Calculated properties

Compound & Symmetry & Functional & Result \\
\hline
tetragonal Ta$_9$VO$_{25}$ & I-4, no. 82 & r2SCAN & net magnetization 0.0 μ_B/atom \\
orthorhombic ZrGe & Pnma, no. 62 & r2SCAN & 300 K resistivity of 8-nm-wide square nanowires from r2SCAN, corrected for spin-orbit interaction where applicable 69.9 micro-ohm cm; Drude relaxation time at room temperature (r2SCAN, with any spin-orbit correction) 32.1 fs; electrical resistivity due to phonon scattering at 77 K in the Ziman approximation, using r2SCAN with any correction for spin-orbit interaction 3.69 micro-ohm cm; ħω_p (r²SCAN) 2.37 eV; temperature coefficient of the phonon-limited resistivity at room temperature (r2SCAN, with any spin-orbit correction) 0.370 % per K; resistivity along the most resistive direction divided by that along the least resistive (r²SCAN, any spin-orbit correction included) 1.14 \\
monoclinic TiGe$_2$O$_6$ & C2/c, no. 15 & r²SCANh & static relative permittivity 10 \\
orthorhombic Li$_4$Ba$_3$Bi$_4$ & Immm, no. 71 & Meep, on r²SCAN & wire grid polarizer contrast ratio at 365 nm 37.2 dB; 365 nm transmittance as a wire-grid polarizer 64 % \\